Computed values

[r2SCAN's harmonic phonons] SrAu₂O₄ (space group I4₁/a): zero-point renormalization of the band gap at fixed lattice parameters (r2SCAN phonons) = -271 meV, band gap renormalization at 300 K (fixed lattice, r2SCAN phonons) = -384 meV
[r2SCAN's harmonic phonons] CaAs₂O₆ (space group P6₃/mcm): zero-point renormalization of the band gap at fixed lattice parameters (r2SCAN phonons) = -643 meV, band gap renormalization at 300 K (fixed lattice, r2SCAN phonons) = -758 meV
[r2SCAN's harmonic phonons] Sr2CaMoO6 (space group P21/c): zero-point renormalization of the band gap at fixed lattice parameters (r2SCAN phonons) = -611 meV, band gap renormalization at 300 K (fixed lattice, r2SCAN phonons) = -751 meV